Computed values

Q: What does MACE-MPA-0 (machine-learned potential) give for the LaMg$_{2}$Ni(001) surface (space group #63) (12.4 Å thick)?
A: The surface energy γ is 1.0 J m⁻².

Task: estimate the PBE+D3 result for the (11-20) surface of wurtzite GaSb (space group P63mc) (6.4 Å film) (remark: doubtful: it includes the strain energy of another functional's geometry).
Answer: surface energy γ 0.6 J m⁻²

Q: What does RPBE give for the rocksalt LaTe(001) surface (space group #225) (13.0 Å thick) (remark: doubtful: it includes the strain energy of another functional's geometry)?
A: The surface energy γ is 0.2 J m⁻².

Task: estimate the PET-OMat-S (machine-learned potential) result for the Ga$_{2}$Zr(010) surface (space group #65) (19.5 Å thick).
Answer: surface energy γ 1.2 J m⁻²